| Formula | Space group | System | Method | Result |
|---|---|---|---|---|
| tetragonal YW₄O₁₂ | I4/mmm, tetragonal | neutral point defect Yᵢ, 34-atom cell, from the pure elements | PET-OMAD-S (machine-learned potential) | formation enthalpy -3.54 eV |
| tetragonal Cs₁₀AgAuO₄Te₂ | I4/mmm, tetragonal | - | DFT (PBEsol) | E_mix (ref. Cs₅AgO₂Te and Cs₅AuO₂Te, both P4/mmm) 0.170 meV per atom |